First-principles data

Formula, Space group, Case, Method, Remark, Result
Cs2LaBiTe4, P2/m, -, WC, -, enthalpy of formation -1.0 eV atom⁻¹
Na2TlPSe4, I-42m, -, r2SCAN-L, -, average volume per atom 28 Å³/atom
Ga4NAs2P, R3m, -, PBEsol, -, enthalpy of formation -0.2 eV atom⁻¹
W2RhCu, I4/mmm, -, PBEsol, -, enthalpy of formation 0.2 eV atom⁻¹
MgAl2O4 spinel, -, [110] axis strained uniaxially by +0.8%, rSCAN, -, theoretical electronic band gap 6.1 eV
LuVN2, P63/mmc, -, r²SCAN, -, enthalpy of formation -1.5 eV atom⁻¹
GdGaAl3, I4mm, -, PBEsol, -, lattice parameter a 4.131 Å; lattice parameter c 11.24 Å; calculated density 5.331 g/cm^3; mean nearest-neighbour distance 2.648 Å
CaGeTe2, C2/m, -, r²SCAN, -, mean clamped-ion dielectric constant 11.93; long-wavelength index of refraction (isotropic average) 3.454
In4Al2NSbAs4, Pm, [100] axis strained uniaxially by +1.5%, PBEsol, -, strain energy 1.360 meV atom⁻¹; uniaxial normal stress (compression negative) 1.151 GPa
Hf2ZrCN2, I4mm, -, r²SCAN, -, ρ × λ parallel to the c axis 17.80 10⁻¹⁶ Ω m²
RhCu3, Pmmm, on the lattice of AuCu3, r²SCAN, -, spin polarisation in the vicinity of the Fermi level -38.39 %; maximum local spin moment 0.629 Bohr magnetons
CsPbSb, P63mc, -, r²SCAN, -, theoretical Eg (direct) 0.739 eV
Zr2PdAl3, R-3m, [1-100] axis strained uniaxially by +3%, PET-OMat-S (machine-learned potential), -, average volume per atom 18 Å³/atom
Sr2Zn2O2SeTe, P3m1, -, PET-OMat-S (machine-learned potential), -, average volume per atom 23 Å³/atom
Ti3Mn2Fe, P4/mmm, (001) in-plane biaxial strain of +1.5%, PET-OMat-S (machine-learned potential), without LO-TO splitting, highest Γ-point phonon frequency 312 cm⁻¹
KIBr, C2/m, -, r²SCAN, doubtful, hole effective mass mh* harmonically averaged over directions 2.088 m_0
Zr6C2B, P-31m, -, r²SCAN, -, electronic DOS in a window of about ±0.2 eV centered on the Fermi energy 0.649 states/eV per atom
PbLaAgSeTe2, Cmcm, -, TASK, -, theoretical electronic band gap 1.8 eV
In2Ga2As3Sb, P3m1, -, GFN1-xTB (tight binding), without LO-TO splitting, highest Γ-point phonon frequency 247 cm⁻¹
PbSn3Te3Se, Amm2, -, PET-OMAD-S (machine-learned potential), -, frequency of the lowest Γ-point optical mode (negative values denote imaginary frequencies) -37.09 cm⁻¹
ordered MgS0.5Se0.5, I-42d, (001) in-plane biaxial strain of -1%, r²SCAN, -, average volume per atom 24 Å³/atom
CaCu2SiO4, I-42m, -, HSE06, doubtful: it relaxed to a cell whose proportions differ from the given one's by over 8%, theoretical Eg (direct) 2.154 eV
Zr2VMo, Fm-3m, -, r²SCAN, not the ground state, frequency of the lowest Γ-point optical mode (negative values denote imaginary frequencies) 137.8 cm⁻¹
Rb4HCl3, Cmmm, P = 2 GPa, r²SCAN, -, average volume per atom 31 Å³/atom